DFT results

PBE run on MoWTe4 (P-6m2, #187), neutral Mo on the W site, (0001) biaxial strain ε = -1.5%, 24-atom cell, relative to the pure elements (remark: doubtful: it includes the strain energy of another functional's geometry) finished: formation energy E_f = -0.6 eV